Calculated properties

With TM, we obtain for monoclinic Au4KRbTe4Tl2 (C2/m) (remark: doubtful: it includes the strain energy of another functional's geometry) a mixing enthalpy with respect to P-3m1 KTlAu2Te2 and P-3m1 RbTlAu2Te2 of 1.637 meV/atom.